Simulation summary

Q: What does r2SCAN meta-GGA give for a Cd_Ni center in Ni3Si (space group #221)?
A: The Cd Bader charge is 0.16 e, the atomic magnetic moment of cadmium is 0 μB, the relaxation volume is 9.8 Å³, the closest Cd-Ni contact is 2.51 Å and the closest Cd-Si contact is 2.64 Å.

Q: What does r2SCAN meta-GGA give for vacancy-mediated Cd diffusion in Os (space group #194) (substitutional on the Os site, paired with V_Os)?
A: The QTAIM charge of Cd in the ground-state configuration is 0.39 e, the magnetic moment of Cd in the lowest-energy state is 0 μB, the relaxation volume in the lowest-energy state is 0.0 Å³ and the nearest cadmium-osmium separation in the lowest-energy state is 2.69 Å.

Q: What does r2SCAN+rVV10 give for Cd single atom on defective free-standing 1H-WSe2 monolayer with a four-atom vacancy (1 W + 3 neighbouring Se) cut from the upper side (adsorbed from above)?
A: The q_Bader(Cd) is 0.41 e, the Hirshfeld spin moment of Cd is 0.00 μB, the net spin moment is 0.0 μB, the shortest Cd–Se distance d_min is 2.59 Å and the shortest Cd–W distance d_min is 2.88 Å.